[LDA] Br1 Cd1 Cl1 O2 Pb2 (P-1, triclinic) (remark: doubtful: it includes the strain energy of another functional's geometry): ΔH_mix relative to Pb2CdO2Cl2 (C2/m) and Pb2CdO2Br2 (C2/m) = 1.888 meV per atom